Task: estimate the DFT (r2SCAN) result for a Zn atom (bonded to 4 O at 1.93 to 1.98 Å) in a-Ga-Zn-O (cation ratio Ga:Zn = 2:1) (defect-free quenched configuration #6) (remark: such values missed their lab check; a learned potential made the glass).
Answer: ⁶⁷Zn NQCC (C_Q) -15.9 MHz and asymmetry η_Q of the quadrupole coupling tensor 0.51

Q: What does DFT (r2SCAN) give for a Zn atom (bonded to 4 O at 1.93 to 1.99 Å) in amorphous In-Ga-Zn oxide (In:Ga:Zn = 5:1:6) (defect-free, quenched sample 7) (remark: such values missed their lab check; a learned potential made the glass)?
A: The ⁶⁷Zn NQCC (C_Q) is -19.6 MHz and the asymmetry η_Q of the quadrupole coupling tensor is 0.04.

Task: estimate the DFT (r2SCAN) result for a Zn atom (bonded to 4 O at 1.95 to 2.00 Å) (the higher in coupling of 2 such) in amorphous In-Zn oxide (In:Zn = 1:1) (defect-free, quenched sample 7) (remark: such values missed their lab check; a learned potential made the glass).
Answer: ⁶⁷Zn NQCC (C_Q) 17.2 MHz and asymmetry η_Q of the quadrupole coupling tensor 0.86

Task: estimate the LAK on r²SCAN geometries result for a Zn atom (with a share of the trapped electrons; neighbours O at 1.97, 2.03 and 2.12 Å; nearest metal Zn at 2.53 Å; 1.76 Å from the defect) at an O vacancy holding one H (charge -1; as H on metal; the missing O was bonded to 1 In, 1 Ga and 2 Zn; nearest metals Zn at 1.6 Å, Zn at 1.8 Å, Ga at 2.2 Å, In at 2.3 Å and Zn at 2.6 Å) in a-InGaZnO (In:Ga:Zn = 1:3:6) (remark: such values missed their lab check; a learned potential made the glass; it may ionize in a larger cell; metals trap two of the electrons, and in HSE06 such forms are almost never as stable as charge +1; the sign means little, as η is near 1).
Answer: ⁶⁷Zn NQCC (C_Q) 20.8 MHz and asymmetry η_Q of the quadrupole coupling tensor 0.99

Q: What does HSE06 on r²SCAN geometries give for a Zn atom (bonded to 4 O; 3.75 Å from the defect) at interstitial H (charge -1; as H on metal; nearest metals Zn at 1.6 Å, In at 2.0 Å, Zn at 2.7 Å, Zn at 2.8 Å and Zn at 3.1 Å) in a-InGaZnO (In:Ga:Zn = 4:2:3) (remark: such values missed their lab check; a learned potential made the glass; usually not the lowest form at this charge; includes a lasting rearrangement of the glass)?
A: The ⁶⁷Zn NQCC (C_Q) is 15.5 MHz.

Task: estimate the HSE06 on r²SCAN geometries result for a Zn atom (bonded to 3 O and 1 H; to 4 O without the defect; 1.70 Å from the defect) at interstitial H (charge -1; as H on metal; nearest metals Zn at 1.6 Å, Zn at 1.7 Å, Zn at 2.4 Å, Zn at 2.4 Å and Zn at 3.0 Å) in a-Ga-Zn-O (cation ratio Ga:Zn = 1:5) (remark: such values missed their lab check; a learned potential made the glass; usually not the lowest form at this charge).
Answer: ⁶⁷Zn NQCC (C_Q) 13.7 MHz

Task: estimate the DFT (r2SCAN) result for a Zn atom (bonded to 4 O at 1.87 to 2.20 Å) in amorphous In-Zn oxide (In:Zn = 5:1) (defect-free, quenched sample 6) (remark: such values missed their lab check; a learned potential made the glass).
Answer: ⁶⁷Zn NQCC (C_Q) 39.0 MHz and asymmetry η_Q of the quadrupole coupling tensor 0.07

Q: What does DFT (r2SCAN) give for a Zn atom (bonded to 4 O; 3.83 Å from the defect) at interstitial H (charge +1; as a hydroxyl; nearest metals Ga at 2.5 Å, In at 2.6 Å, In at 2.6 Å, In at 2.9 Å and In at 3.1 Å) in a-InGaZnO (In:Ga:Zn = 5:1:3) (remark: such values missed their lab check; a learned potential made the glass)?
A: The ⁶⁷Zn NQCC (C_Q) is 37.5 MHz and the asymmetry η_Q of the quadrupole coupling tensor is 0.05.

Task: estimate the DFT (r2SCAN) result for a Zn atom (bonded to 4 O at 1.89 to 2.06 Å) in a-In-Zn-O (cation ratio In:Zn = 1:5) (defect-free quenched configuration #4) (remark: such values missed their lab check; a learned potential made the glass).
Answer: ⁶⁷Zn NQCC (C_Q) 31.4 MHz and asymmetry η_Q of the quadrupole coupling tensor 0.36

Task: estimate the DFT (r2SCAN) result for a Zn atom (bonded to 3 O; to 4 O without the defect; 1.89 Å from the defect) at an O vacancy holding one H (charge -1; as H on metal; the missing O was bonded to 1 Ga and 3 Zn; nearest metals Zn at 1.8 Å, Zn at 1.9 Å, Zn at 1.9 Å, Ga at 2.3 Å and Zn at 3.2 Å) in a-Ga-Zn-O (cation ratio Ga:Zn = 1:2) (remark: such values missed their lab check; a learned potential made the glass; metals trap two of the electrons, and in HSE06 such forms are almost never as stable as charge +1).
Answer: ⁶⁷Zn NQCC (C_Q) 14.9 MHz and asymmetry η_Q of the quadrupole coupling tensor 0.49

Task: estimate the DFT (r2SCAN) result for a Zn atom (bonded to 4 O at 1.86 to 2.06 Å) in a-InGaZnO (In:Ga:Zn = 2:1:3) (defect-free quenched configuration #6) (remark: such values missed their lab check; a learned potential made the glass).
Answer: ⁶⁷Zn NQCC (C_Q) -21.8 MHz and asymmetry η_Q of the quadrupole coupling tensor 0.35

Task: estimate the DFT (r2SCAN) result for a Zn atom (bonded to 5 O; 2.80 Å from the defect) at interstitial H (charge -1; as H on metal; nearest metals Ga at 1.6 Å, Ga at 1.8 Å, Zn at 2.8 Å, Ga at 3.1 Å and In at 3.2 Å) in a-InGaZnO (In:Ga:Zn = 1:4:1) (remark: such values missed their lab check; a learned potential made the glass; usually not the lowest form at this charge).
Answer: ⁶⁷Zn NQCC (C_Q) 14.6 MHz and asymmetry η_Q of the quadrupole coupling tensor 0.88

Task: estimate the LAK on r²SCAN geometries result for a Zn atom (bonded to 4 O; 3.04 Å from the defect) at interstitial H (charge +1; as a hydroxyl; nearest metals Ga at 2.4 Å, Ga at 2.5 Å, Ga at 2.5 Å, Zn at 3.0 Å and Ga at 3.1 Å) in amorphous Ga-Zn oxide (Ga:Zn = 5:1) (remark: such values missed their lab check; a learned potential made the glass).
Answer: ⁶⁷Zn NQCC (C_Q) 16.3 MHz

Task: estimate the LAK on r²SCAN geometries result for a Zn atom (bonded to 4 O; 3.32 Å from the defect) at an O vacancy holding one H (charge -1; as H on metal; the missing O was bonded to 4 Zn; nearest metals Zn at 1.7 Å, Zn at 1.7 Å, Zn at 1.9 Å, Zn at 2.3 Å and Zn at 3.2 Å) in a-In-Zn-O (cation ratio In:Zn = 1:2) (remark: such values missed their lab check; a learned potential made the glass; it may ionize in a larger cell; metals trap two of the electrons, and in HSE06 such forms are almost never as stable as charge +1; the sign means little, as η is near 1).
Answer: ⁶⁷Zn NQCC (C_Q) -27.2 MHz

Task: estimate the HSE06 on r²SCAN geometries result for a Zn atom (bonded to 4 O at 1.88 to 2.03 Å) in amorphous In-Ga-Zn oxide (In:Ga:Zn = 2:1:2) (defect-free, quenched sample 7) (remark: such values missed their lab check; a learned potential made the glass).
Answer: ⁶⁷Zn NQCC (C_Q) 18.8 MHz

Task: estimate the DFT (r2SCAN) result for a Zn atom (bonded to 4 O; 2.46 Å from the defect) at interstitial H (charge -1; as a hydroxyl; nearest metals Zn at 2.5 Å, Zn at 2.6 Å, In at 2.7 Å, In at 2.8 Å and In at 2.9 Å) in a-In-Zn-O (cation ratio In:Zn = 2:1) (remark: such values missed their lab check; a learned potential made the glass; metals trap two of the electrons, and in HSE06 such forms are almost never as stable as charge +1; includes a lasting rearrangement of the glass).
Answer: ⁶⁷Zn NQCC (C_Q) 18.7 MHz and asymmetry η_Q of the quadrupole coupling tensor 0.47

Q: What does HSE06 on r²SCAN geometries give for a Zn atom (bonded to 4 O; 3.32 Å from the defect) at an O vacancy (charge 0; the missing O was bonded to 2 Ga and 1 Zn; nearest metals Ga at 1.2 Å, Ga at 1.7 Å, Zn at 2.7 Å, Ga at 3.1 Å and Zn at 3.3 Å) in a-Ga-Zn-O (cation ratio Ga:Zn = 1:1) (remark: such values missed their lab check; a learned potential made the glass)?
A: The ⁶⁷Zn NQCC (C_Q) is 36.0 MHz.

Task: estimate the HSE06 on r²SCAN geometries result for a Zn atom (bonded to 4 O; to 5 O without the defect; 3.66 Å from the defect) at an O vacancy holding one H (charge -1; as H on metal; the missing O was bonded to 1 In and 2 Ga; nearest metals Ga at 1.9 Å, Ga at 1.9 Å, Zn at 3.0 Å, Ga at 3.1 Å and Ga at 3.2 Å) in a-InGaZnO (In:Ga:Zn = 1:2:1) (remark: such values missed their lab check; a learned potential made the glass; it may ionize in a larger cell; metals trap two of the electrons, and in HSE06 such forms are almost never as stable as charge +1; includes a lasting rearrangement of the glass).
Answer: ⁶⁷Zn NQCC (C_Q) -20.2 MHz

Task: estimate the LAK on r²SCAN geometries result for a Zn atom (neighbours O at 1.89, 1.95 and 1.99 Å; H at 1.76 Å; nearest metal Zn at 2.77 Å; 1.76 Å from the defect) at an O vacancy with one H 3.6 Å away (charge -1; as H on metal; the missing O was bonded to 2 In and 1 Zn; the metals nearest to the vacant site are In at 1.6 Å, In at 2.1 Å, In at 2.2 Å, Zn at 2.6 Å and Zn at 3.1 Å) in a-InGaZnO (In:Ga:Zn = 3:1:1) (remark: such values missed their lab check; a learned potential made the glass; it may ionize in a larger cell; metals trap two of the electrons, and in HSE06 such forms are almost never as stable as charge +1).
Answer: ⁶⁷Zn NQCC (C_Q) -24.3 MHz and asymmetry η_Q of the quadrupole coupling tensor 0.84

Q: What does DFT (r2SCAN) give for a Zn atom (bonded to 4 O at 1.89 to 2.01 Å) in amorphous In-Ga-Zn oxide (In:Ga:Zn = 2:1:1) (defect-free, quenched sample 8) (remark: such values missed their lab check; a learned potential made the glass)?
A: The ⁶⁷Zn NQCC (C_Q) is -20.3 MHz and the asymmetry η_Q of the quadrupole coupling tensor is 0.47.

Q: What does HSE06 on r²SCAN geometries give for a Zn atom (with a share of the trapped electrons; neighbours O at 1.92 and 2.05 Å; H at 1.81 Å; nearest metal In at 2.54 Å; 1.25 Å from the defect) at an O vacancy with one H 2.5 Å away (charge -1; as H on metal; the missing O was bonded to 1 In and 2 Zn; the metals nearest to the vacant site are Zn at 1.2 Å, In at 1.9 Å, Zn at 2.8 Å, Ga at 3.1 Å and Ga at 3.4 Å) in low-density a-InGaZnO4 (ρ = 5.24 g/cm³) (remark: such values missed their lab check; a learned potential made the glass; metals trap two of the electrons, and in HSE06 such forms are almost never as stable as charge +1)?
A: The ⁶⁷Zn NQCC (C_Q) is -17.9 MHz and the asymmetry η_Q of the quadrupole coupling tensor is 0.82.

Task: estimate the HSE06 on r²SCAN geometries result for a Zn atom (bonded to 4 O; 3.43 Å from the defect) at an O vacancy with one H 3.4 Å away (charge -1; as H on metal; the missing O was bonded to 3 In and 1 Zn; the metals nearest to the vacant site are In at 1.7 Å, Zn at 2.0 Å, Zn at 2.2 Å, Zn at 2.7 Å and Zn at 3.0 Å) in a-In-Zn-O (cation ratio In:Zn = 1:3) (remark: such values missed their lab check; a learned potential made the glass; it may ionize in a larger cell; metals trap two of the electrons, and in HSE06 such forms are almost never as stable as charge +1).
Answer: ⁶⁷Zn NQCC (C_Q) -8.8 MHz

Q: What does LAK on r²SCAN geometries give for a Zn atom (bonded to 4 O; 2.09 Å from the defect) at an O vacancy (charge 0; the missing O was bonded to 1 Ga and 2 Zn; nearest metals Zn at 1.6 Å, Ga at 1.6 Å, Zn at 2.1 Å, Zn at 3.3 Å and Ga at 3.3 Å) in amorphous In-Ga-Zn oxide (In:Ga:Zn = 1:1:2) (remark: such values missed their lab check; a learned potential made the glass; includes a lasting rearrangement of the glass)?
A: The ⁶⁷Zn NQCC (C_Q) is 26.1 MHz.